Simulation summary

AlIn₂N₃(100) slab (#119), 8.4 Å slab by DFT (PBEsol) => electron affinity (EA) 4.71 eV
Cd₃S₂Se(010) slab (#43), 12.5 Å slab by DFT (PBEsol) => electron affinity (EA) 4.53 eV
InCdTiCl6 (P312), (11-20) surface, 9.9 Å film by HSEsol => electron affinity (EA) 3.93 eV
BiAgBaSe₃(010) slab (#11), 6.4 Å slab by WC => electron affinity (EA) 3.47 eV
TiTaO4, (010) film, about 11 Å thick (on the ordered crystal's own axes) by hybrid DFT (HSE06) (remark: doubtful) => electron affinity (EA) 3.53 eV
PtHf₃Se₈ (#12), two-dimensional (2D) nanosheet, 2L by N12 => electron affinity (EA) 4.57 eV
AlP₃(0001) slab (#166), 9.1 Å slab by hybrid DFT (HSE06) => electron affinity (EA) 5.02 eV
SnZrS₃Se (#31), two-dimensional (2D) nanosheet, 1L by rMS-RPBEl (remark: doubtful) => electron affinity (EA) 5.89 eV
Sr₃SSe₂(112̄0) slab (#164), 10.8 Å slab by WC => electron affinity (EA) 2.29 eV
Pb₂O₃(001) slab (#62), 8.8 Å slab by hybrid DFT (HSE06) => electron affinity (EA) 3.76 eV
ZnBeS₂(110) slab (#122), 5.4 Å slab by DFT-LDA => electron affinity (EA) 3.86 eV
PtSn₂S₅Se, neutral Sn-site vacancy (next to 5 S and 1 Se) in a sheet, 27-atom host supercell by HSE12 (remark: doubtful) => electron affinity (EA) 5.34 eV
CrLaS₃(010) slab (#62), 7.5 Å slab by HSEsol => electron affinity (EA) 4.87 eV
ThOHCl (#166), two-dimensional (2D) nanosheet, 1L by DFT-LDA => electron affinity (EA) 4.17 eV
TlCs₂Sb(100) slab (#44), 11.5 Å slab by DFT (PBEsol) => electron affinity (EA) 1.96 eV
IrF₄(010) slab (#43), 14.3 Å slab by hybrid DFT (HSE06) => electron affinity (EA) 6.72 eV
TlCaBr₃ (#11), two-dimensional (2D) nanosheet, 2L by HISS+SOC => electron affinity (EA) 2.52 eV
Pb₅S₄Se(001) slab (#87), 11.9 Å slab by HSE12 => electron affinity (EA) 2.70 eV
HgS(101) slab (#136), 14.4 Å slab by HSEsol+SOC => electron affinity (EA) 3.65 eV
Al2GeO5 (Cmcm), (001) surface, 4.7 Å film by hybrid DFT (HSE06) => electron affinity (EA) 2.60 eV
In₄PAsSb₂(112̄0) slab (#156), 11.0 Å slab by hybrid DFT (HSE06) => electron affinity (EA) 3.85 eV
W2NiB2 (Immm), (010) surface, 4.5 Å film by HSE12s (remark: doubtful) => electron affinity (EA) 4.76 eV
Bi₂S₂Te (#166), two-dimensional (2D) nanosheet, 1L by PBEsol+D3(BJ) => electron affinity (EA) 4.87 eV
La₄N₂O₃(010) slab (#12), 7.3 Å slab by hybrid DFT (HSE06) => electron affinity (EA) 1.34 eV